r2SCAN+rVV10 gives KTlSe2 (space group I-4m2) a net magnetization of 0.00 μB/atom. r2SCAN predicts that tetragonal CaMnC (space group P4₂/nnm, No. 134) has an atomic volume of 17.5 Å³ per atom. r2SCAN+U predicts that NaCoIO6 (space group P312) (remark: the magnetic order is undecided) has a maximum local magnetic moment of 0.91 μ_B, a μ_0M_s of 0.11 T and an energy change from FM to the most stable non-FM ordering of 0.0 meV per magnetic atom. HSEsol gives triclinic WI₂Cl₄ (space group P1̄, No. 2) an atomic volume of 30.8 Å³ per atom.